Calculated properties

| compound | case | theory | remark | nuclear quadrupole coupling constant C_Q of ¹⁷O [MHz] |
|---|---|---|---|---|
| amorphous In-Ga-Zn oxide (In:Ga:Zn = 4:2:3) | O atom (bonded to 3 In and 1 Zn; 3.46 Å from the defect) at an O vacancy (charge 0; the missing O was bonded to 3 In; nearest metals In at 1.6 Å, In at 2.0 Å, In at 2.2 Å, Ga at 3.0 Å and Zn at 3.2 Å) | LAK on r2SCAN geometries | such values missed their lab check; a learned potential made the glass | -3.98 |
| low-density non-crystalline InGaZnO₄ (mass density 5.53 g/cm³) | O atom (bonded to 1 In, 1 Ga and 1 Zn at 1.81 to 2.10 Å) (the higher in coupling of 2 such), sample 1, generated by quenching, no defect introduced | HSE06 on r2SCAN geometries | such values missed their lab check; a learned potential made the glass | 5.25 |